Computed values

Pt<sub>3</sub>Cu<sub>3</sub>Al<sub>2</sub> [Pmmm, orthorhombic] by PET-OMat-S (machine-learned potential) → modulus of rigidity (Hill average) 68.72 GPa, Hill-averaged Young's modulus 182.6 GPa, ν (Hill average) 0.329, polycrystalline longitudinal elastic wave velocity v<sub>l</sub> 4.636 km/s, aggregate shear-wave velocity V<sub>S</sub> 2.343 km/s, Debye temperature from elastic constants 326.3 K